DFT results

| formula | space group | method | remark | formation energy from the elements [eV per atom] |
|---|---|---|---|---|
| Y₃FeAl₅ | P6̄2m, hexagonal | SOGGA | not the ground state | -0.42 |
| LaNi₇O₁₂ | Im3̄, cubic | r2SCAN | - | -1.42 |
| Ni₇Ge | P6̄m2, hexagonal | PBEsol | - | -0.13 |
| ordered Nb₀.₅Ta₀.₅ | Cmmm, orthorhombic | vdW-DF-cx | doubtful: it includes the strain energy of another functional's geometry | 0.01 |